Calculated properties

- TiN(001)/amorphous SiO2/TiN(001) with an excess of 1.7 O atoms nm⁻², mean line of the regular N atoms inside the electrode in a stack: r²SCAN ΔSCF (remark: one small model of the interface) binding energy of the nitrogen 1s core level from the Fermi energy, calibrated using one experimental line 397.22 eV
- amorphous In-Ga-Zn oxide (In:Ga:Zn = 1:3:2), O atom (neighbours Ga at 1.84 Å (which has 4 O), In at 2.12 Å (5 O), In at 2.30 Å (5 O); 2.86 Å from the defect) at an O vacancy (charge +1; the missing O was bonded to 2 In, 1 Ga and 1 Zn; nearest metals In at 1.7 Å, Ga at 1.8 Å, Zn at 2.6 Å, In at 2.6 Å and Ga at 3.7 Å): LAK on r²SCAN geometries (remark: a learned potential made the glass; this form is never the stable one in HSE06) Ns↑ − Ns↓ in the atom's PAW sphere 0.004 electrons, np↑ − np↓ within the atomic PAW sphere 0.057 electrons
- one O atom filling a single W vacancy 1.2 Å beneath the Si-terminated (112) facet of tetragonal-phase WSi2, oxygen relaxes away from the ideal site: rev-vdW-DF2 (remark: this method missed its lab check on pure metals; metastable, as the impurity lies lower away from the site) substitution energy ΔE_sub (O reservoir: H2O gas minus H2, W reservoir: solid W) 1.51 eV, seg. energy (ref. like site at depth 5.1 Å, negative favors this site) -1.56 eV
- COH on Si-terminated CoSi2(111): RPBE//rev-vdW-DF2 (remark: the same calculation in rev-vdW-DF2 missed its lab check) formation energy referenced to gas-phase CH4, H2O and H2 2.73 eV
- borophosphosilicate glass with three B and two P to 14 Si (modelled as Si28B6P4O75), reaction Si-O + NH3 → Si-NH2 + H-O of one molecule with one Si-O bond, at one 1.65 Å bond picked for a low product, with the attacked Si bonded to 4 O, and the leaving O to 1 P and 1 Si at an angle of 137° to the bond, at the transition state: r²SCAN+rVV10 (remark: the glass is a bond-switching model) q_Bader(attacked Si) 3.24 e, Bader charge on the leaving O atom -1.52 e, atoms-in-molecules (AIM) net charge of the molecule's nitrogen -1.53 e, QTAIM charge of the transferred H atom 0.55 e
- thermal ALD, film: CoAl, starting surface: CoAl(110), mixed Al/Co termination, pulse sequence: CoCl2, Al(C2H5)3, doses: 10 Pa for 2 s then 100 Pa for 10 s, with 5 s purges: a mean-field microkinetic model on r²SCAN+rVV10//rev-vdW-DF2 (worse than guessing on published processes) (remark: this model missed its lab check; growth from the precursor alone may be false; the slab's lower magnetic state isn't used; self-limited growth, off the film's composition, with solid C favoured; the amount may depend on the film's assumed reach) net Al atom uptake per ALD cycle at 200 °C 11 atoms/nm², net Co atom uptake per ALD cycle at 200 °C 16 atoms/nm²
- indium monophosphide, interstitial W atom: DD-RSH-CAM (remark: a lower state may be missing; this method missed its lab check on levels) 0–0 transition energy for hole capture starting from charge state +1 1.01 eV, Franck–Condon relaxation energy on hole trapping by the +1 charge state 0.48 eV, avg. phonon energy (h⁺ capture at q = +1) 20 meV, Huang–Rhys factor S (lower bound, hole capture, q = +1) 24.7, classical barrier for nonradiative hole capture in charge state +1 0.14 eV, PL band maximum ħω_max for radiative capture of a VBM hole in charge state +1 0.53 eV
- the reaction CH3CH2CH* → CH3CH2C* + H* on N-terminated ε-TaN(10-11): harmonic transition-state theory on RPBE//rev-vdW-DF2 log₁₀ of the forward rate constant kf (s⁻¹) at 200 °C 8.1, log₁₀ of the forward rate constant kf (s⁻¹) at 300 °C 8.9, log₁₀ of the forward rate constant kf (s⁻¹) at 400 °C 9.4, lg(k_rev/s⁻¹) at 300 °C, site-normalised, unit coverages 3.1
- LaAlO3 with the perovskite structure, I4/mcm film in (001) orientation, strained -2% along both in-plane directions: HSE06 on r²SCAN+rVV10 geometries (remark: not checked against measurements) calculated E_gap 4.60 eV
- Cl-terminated Si(111) (one Cl per top Si atom) with 1.7 Cl per nm² additionally adsorbed, removal of one surface atom as SiCl4(g), cell area 1.15 nm²: r²SCAN+rVV10 (remark: not checked against measurements; a rebuilt layer, which a real surface needn't reach; an upper bound) energy required for removal at the least strongly held site found, any ligands being taken from the surface 1.48 eV
- Rh(hfac)(CO) adsorbed on Rh(111), hfac: hexafluoroacetylacetonate: optB88-vdW//rev-vdW-DF2 (remark: the same calculation in rev-vdW-DF2 missed its lab check) formation energy relative to Rh(s), CH4(g), H2O(g), HF(g) and H2(g) 9.62 eV
- gaseous AlMe2(NMe2), name: (dimethylamido)dimethylaluminium: ωB97X-D3(BJ) ZPE correction 4.199 eV
- gas-phase reaction SiH2(NHtBu)2 + HF → SiH2F(NHtBu) + tBuNH2: ωB97M(2)//PBE0-D3(BJ) (remark: not checked against measurements) enthalpy change of the reaction at 298 K -87.4 kJ mol⁻¹
- gaseous SnH2(NMe3)⁻, doublet, in loosely held pieces, anion of: dihydrido(trimethylamine)tin: ωB97X-D3(BJ) closest Sn-H distance 1.796 Å, distance between Sn and N 5.105 Å
- thermal ALD of CuAl2 on Al-terminated θ-CuAl2(001) from Cu(dmap)2, then AlCl3, then H2, doses: 10 Pa for 2 s then 100 Pa for 10 s then 100 Pa for 10 s, with 5 s purges, dmap: 1-dimethylamino-2-propoxide: a mean-field microkinetic model on optB88-vdW//rev-vdW-DF2 (worse than guessing on published processes) (remark: this model missed its lab check; the precursor already loosens a ligand as it lands; the model has no sink for the precursor's carbon, so any that stays limits growth; saturation is unsure, as dense layers rebuild the surface; no growth of CuAl2, with solid C favoured; that may be false, as this functional puts deposition too far uphill) net Al atom uptake per ALD cycle at 100 °C 0.00 atoms/nm², net Cu atom uptake per ALD cycle at 100 °C 0.015 atoms/nm²
- AsGaIn≡As• centre near the interface of Al2O3 on As-terminated In0.5Ga0.5As(001), 1.4 Å into the In0.5Ga0.5As from interface 2, the lower As-terminated (001) face of In0.5Ga0.5As against Al2O3, total charge 0, reaction: among the atoms of As• + H2O, a step that breaks O-H and forms As-H: HISS (remark: one path at one site in one model; not checked against measurements) ΔEFS vs. DB⁰ + H2O(g) -0.93 eV